{"compound": "tetragonal BaAg2S2", "space_group": "I4/mmm", "method": "r2SCAN shifted to the HSE06 gap", "ordinary-ray index of refraction at a wavelength of 589 nm": 2.83, "real part of the refractive index for E ∥ c at 589 nm": 3.26}